When Rb2KV2F7 (I4/mmm) is calculated with r²SCAN+U, the E_form is -3.05 eV per atom.
When Ca2AgZn3Ge4 (P-4m2) is calculated with r²SCAN, the E_form is -0.34 eV per atom.
When Ca2HfNbAs4 (P2/m) is calculated with r²SCAN, the E_form is -1.14 eV per atom.
We ran r²SCAN on YScCu2Sn2 (P3m1) and found that its E_form is -0.63 eV per atom.